DFT results

* adsorbed Ir(CH2CHCH2)2 on Ir(111) with preadsorbed CH3C at 3.7 per nm², lateral cell area: 1.61 nm²: RPBE//rev-vdW-DF2 (remark: the same calculation in rev-vdW-DF2 missed its lab check on clean surfaces) energy of formation from Ir(s), CH4(g) and H2(g) 7.74 eV
* adsorbed cyclo-CCCH2CHCHCHCH2CH on the (111) surface of rhodium: r2SCAN+rVV10//rev-vdW-DF2 (remark: the same calculation in rev-vdW-DF2 missed its lab check; the slab's lower magnetic state isn't used) formation energy relative to CH4(g) and H2(g) 7.86 eV
* Al(CH3CH(CH2)CH3)Br(ads) on Al3Ti(110) (Al-terminated): rev-vdW-DF2 (remark: this method missed its lab check) formation energy referenced to solid Al and gas-phase HBr, CH4 and H2 0.04 eV
* N_O in amorphous Ga-Zn oxide (Ga:Zn = 1:5), EF = EC, relative to ½N2 and ½O2, O site with Zn neighbors at 1.90, 1.95, 1.99 and 2.06 Å in the pristine host: DD-PBE0 (remark: a learned potential made the glass; not checked against measurements, and a related check on crystals missed; one site in one model) E_form, charge state +1 6.55 eV, E_form, charge state -1 3.11 eV